First-principles data

AuCoMg4Li2(11-20) surface (R-3m, no. 166), film thickness 6.8 Å / GGA-PBEsol / surface formation energy: 1.03 J/m^2
LuIn3 (Pm-3m), Zr substituting for Lu, 1 in 8 / GGA-PBEsol / DOS within ~0.4 eV of E_F: 0.375 states/eV per atom
Pt3Ti (Cmmm, no. 65), neutral vacancy on the platinum sublattice (V_Pt) (site 2 of 2), biaxial ε_∥ = -0.5% on (110), 32 atoms/cell / GGA-PBEsol / average outward displacement of the defect's nearest neighbors: -0.055 Å / maximum host-atom displacement Δr_max: 0.081 Å
IrS2 (Pa-3), Fe substituting for Ir, 1 in 8 / GGA-PBE (remark: doubtful) / DOS within ~0.4 eV of E_F: 0.678 states/eV per atom
PdCo3GeSi3 (R3, no. 146) / PET-OMat-S (machine-learned potential) / formation energy per atom: -0.41 eV per atom
KAgSb2S4 (C2), (100) surface, 17.1 Å film / GGA-PBEsol / ionization potential (IP): 4.91 eV
2H-niobium disulfide (P6_3/mmc, no. 194), two-dimensional structure, 5L / LDA / work function φ: 6.32 eV
B2 ScAl (Pm-3m) / GGA-PBE / calculated bandgap energy: 0.00 eV
W2NbSi6 (C2/m, no. 12) / GGA-PBE / shortest interatomic distance: 2.641 Å
Ti2CN (Pmm2), neutral N interstitial, 32-atom cell, from the pure elements / LDA (remark: doubtful: it includes the strain energy of another functional's geometry) / ΔE_f: -1.71 eV
α-quartz silica (P3_221, no. 154) / BLYP (remark: doubtful) / directionally averaged hole effective mass (harmonic mean): 3.434 m0
ZrSn3O8 (Immm), neutral O vacancy (site 3 of 3), 24-atom cell, from the pure elements / r²SCAN / ΔE_f: 4.75 eV